Computed values

compound	system	method	remark	gas permeation barrier, taken as the maximum insertion energy along the easiest path through the glass with respect to the free gas (median of 5 supercells) [eV]	migration barrier from the lowest-energy site to the highest saddle point on the most favorable path through the glass, median across 5 simulation cells [eV]
amorphous MgSiO3 network	one N2 molecule	rev-vdW-DF2 on r²SCAN+rVV10 geometries	not checked against measurements; a learned potential made the glass; in some cells a lower path may be missing, or the top is approximate, as no saddle converged, or counted from a lower form of the glass, or one of the path's saddles is unconfirmed, so the barrier may be too low	3.13	3.17